| crystal | symmetry | functional | mixing enthalpy with respect to P3m1 CsRbPtC2 and P3m1 CsKPtC2 [meV per atom] |
|---|---|---|---|
| monoclinic Cs2KRbPt2C4 | Cm, monoclinic | r2SCAN | -0.139 |